DFT results

LDA predicts that Ba3IrO7 [P4/mbm] has an electronic density of states near the Fermi level (within about 0.4 eV) of 0.733 states/eV per atom, a spin polarisation near the Fermi level of 5.61 % and a maximum site-projected spin moment of 0.224 μB.

HSE06 gives a neutral Y-on-Au antisite (next to 4 Al, 5 Au and 1 Y) in YAu8Al4 [P-1] (26-atom cell) an electronic density of states near the Fermi level (within about 0.4 eV) of 0.266 states/eV per atom.

r2SCAN predicts that a Bi atom occupying a Se lattice site (site 2 of 3) in a sheet of nickel tantalum selenide NiTa2Se6 (1 out of 18) has an electronic density of states near the Fermi level (within about 0.4 eV) of 0.229 states/eV per atom.

r2SCAN gives Ta2RuCN2 [Pm, No. 6] an electronic density of states near the Fermi level (within about 0.4 eV) of 0.467 states/eV per atom.

HSE06 gives Ti3Ni3Ge2Si [P-62m, No. 189] an electronic density of states near the Fermi level (within about 0.4 eV) of 0.417 states/eV per atom.

vdW-DF3-opt2 gives Cr substituting for Nb in HfNb2Mo [P4/mmm] (1 in 16) an electronic density of states near the Fermi level (within about 0.4 eV) of 1.169 states/eV per atom.

r2SCAN gives Sc10Ge3Te3 [P-62m, No. 189] an electronic density of states near the Fermi level (within about 0.4 eV) of 0.748 states/eV per atom.

rMS-RPBEl gives a W atom occupying a Nb lattice site in Ti-Nb-Mo compound TiNb2Mo [Fm-3m, No. 225] (1 out of 32) an electronic density of states near the Fermi level (within about 0.4 eV) of 1.360 states/eV per atom.

vdW-DF2 predicts that the zirconium tungsten oxide ZrW4O12 [I4/mmm, No. 139] has an electronic density of states near the Fermi level (within about 0.4 eV) of 0.329 states/eV per atom.

HSE06 predicts that a neutral La interstitial in La2Ni4P3 [I-4m2] (36-atom cell) has an electronic density of states near the Fermi level (within about 0.4 eV) of 0.246 states/eV per atom.

r2SCAN+rVV10 gives Fe substituting for Pt (site 2 of 4) in Zr2NbPt9 [P4/mmm] (1 in 18) (remark: doubtful: the average over energy may be far from the value at the Fermi level itself, and can even change the other way) an electronic density of states near the Fermi level (within about 0.4 eV) of 0.405 states/eV per atom.

N12 gives a Te atom occupying a Sb lattice site in gallium aluminum antimonide GaAlSb2 [C222, No. 21] (doped with 6.25% tellurium) an electronic density of states near the Fermi level (within about 0.4 eV) of 0.380 states/eV per atom.

HSE06 gives a neutral Sr vacancy in strontium zinc aluminum silicide SrZn2AlSi [I4mm, No. 107] (periodic cell with 25 atoms) an electronic density of states near the Fermi level (within about 0.4 eV) of 0.240 states/eV per atom.

HSE06 predicts that neutral antisite As on the Pd sublattice (11-fold site) in zirconium palladium arsenide ZrPd5As [P4/mmm, No. 123] (periodic cell with 28 atoms) has an electronic density of states near the Fermi level (within about 0.4 eV) of 0.335 states/eV per atom.

r2SCAN+SOC predicts that a Si atom occupying an Al lattice site (next to 3 Al, 3 Co, 3 Cu and 2 Ir) in Ir-Co-Cu-Al compound IrCo2Cu2Al5 [C2/m, No. 12] (1 out of 15) has an electronic density of states near the Fermi level (within about 0.4 eV) of 0.426 states/eV per atom.

SOGGA predicts that a neutral O vacancy in Sc8C3O [R-3m] (48-atom cell) has an electronic density of states near the Fermi level (within about 0.4 eV) of 0.770 states/eV per atom.